At the PBEsol level, CaCl5Fe (space group #15) (remark: not the ground state) shows a net magnetic moment μ of 0.71 Bohr magnetons per atom.
According to PBEsol, Fe2Mn3Ni2Pt (space group #160) (remark: doubtful) has a net magnetic moment μ of 0.39 Bohr magnetons per atom.
According to LDA (VWN), MnSe (space group #164) (remark: not the ground state) has a net magnetic moment μ of 1.12 Bohr magnetons per atom.
At the PBEsol level, Sr2IrO4 (space group P4/mmm) (-3% biaxial strain in the (100) plane, other dimensions held) shows a net magnetic moment μ of 0.00 Bohr magnetons per atom. In the lab, unstrained Sr2IrO4 (I41/acd) shows a saturation moment per atom of 0.02 μB (weak ferromagnetic moment from spin canting, approximate).
According to r2SCAN-L, Ni7Ta (space group #225) (uniaxial strain ε = +1.5% along [110]) (remark: doubtful) has a net magnetic moment μ of 0.24 Bohr magnetons per atom.
According to HSE06+D3(BJ), CuF6Sb (space group #148) has a net magnetic moment μ of 0.00 Bohr magnetons per atom.
According to PBEsol+SOC, Bi2CaFeO6 (space group #146) has a net magnetic moment μ of 0.20 Bohr magnetons per atom.
According to WC, MgO3V (space group #63) ((010)-plane biaxial strain: -3%) has a net magnetic moment μ of 0.20 Bohr magnetons per atom.